We ran rev-vdW-DF2 on an ordered monolayer of the alcohol C12H26O (R-OH → RO* + ½ H2, R = dodecyl) on (111) face of bare iridium (5.24 molecules/nm², 1 per cell) (remark: this kind of calculation missed its lab check; such tilts were far too large) and found that its inclination of the molecular tails to the surface normal is 4 degrees.

When an ordered monolayer of the carboxylic acid C12H25NO2 (R-COOH → RCOO* + H*, R = 11-aminoundecyl, H* on a surface anion) on bare rutile SnO2(110) (2.33 molecules per nm², 1 per cell) is calculated with rev-vdW-DF2 (remark: this kind of calculation missed its lab check; sensitive to the slab's thickness; such tilts were far too large), the inclination of the molecular tails to the surface normal is 67 degrees.

When an ordered monolayer of the phosphonic acid C8H19O3P (R-PO(OH)2 → RPO3* + H2, R = octyl) on (111) face of bare nickel (3.21 molecules/nm², 1 per cell) is calculated with rev-vdW-DF2 (remark: this kind of calculation missed its lab check; such tilts were far too large), the inclination of the molecular tails to the surface normal is 57 degrees.

When an ordered monolayer of the carboxylic acid C13H23F3O2 (R-COOH → RCOO* + ½ H2, R = 12,12,12-trifluorododecyl) on (100) face of bare copper (3.94 molecules/nm², 1 per cell) is calculated with rev-vdW-DF2 (remark: this kind of calculation missed its lab check; such tilts were far too large), the inclination of the molecular tails to the surface normal is 46 degrees.